Calculated properties

| crystal | space group | theory | refractive index n for 589 nm light polarised normal to (001) | RI at 589 nm (along b) | refractive index for 589 nm light polarised parallel to the a-axis |
|---|---|---|---|---|---|
| Ca6PN2Br3 | C2/m, no. 12 | r2SCAN shifted to the HSE06 gap | 2.28 | 2.31 | 2.31 |